formula & symmetry & functional & real part of the dielectric function at 633 nm & imaginary relative permittivity (2nk) at 633 nm \\
\hline
La4SbAs2P & P2/m & r2SCAN+rVV10 & 7.7 & 8.5 \\